At the r²SCAN level, the (110) Mg₃Ag₄ surface (No. 139) (Mg₃Ag₄-terminated, with Mg₃Ag₄ beneath) shows a surface energy of 0.94 J/m². According to r²SCAN, the (101) surface of BaCu2O3 (Cmmm) (ending in BaCu2O3 over BaCu2O3) has a calculated gap at face of 0.59 eV.